Simulation summary

Formula	Space group	Functional	E_f [eV atom⁻¹]
CaZnSi	C2/m	DFT (r2SCAN)	-0.44
TlTeS	P1	rev-vdW-DF2	-0.25
VWPd2	Cmmm	hybrid DFT (HSE06)	-0.07
NbNi6Sn	P4/mmm	DFT-PBEsol	-0.27
Ta2Ru2NiCo3	C2/m	DFT-PBEsol	-0.23
ZrTiNSe	R3m	rMS-RPBEl	-1.30
LiAg	Fd-3m	DFT (LDA)	-0.16
Na3LiSr2O4	Cm	SevenNet-0 (machine-learned potential)	-1.89